crystal & space group & case & theory & lowest zone-center optical phonon frequency (negative if imaginary) [1/cm] \\
\hline
hexagonal VN & P-6m2, #187 & at the lattice parameters of NbN & PBE & 153.9 \\